Within HSE06, orthorhombic Zn2CdO3 (Cmc21) is found to have a mixing energy relative to ZnO and CdO in the P63mc structure of 2.487 meV atom⁻¹. monoclinic ZnCdO2 (Cm) was studied in B1WC, where its mixing energy relative to ZnO and CdO in the P63mc structure equals 7.915 meV atom⁻¹.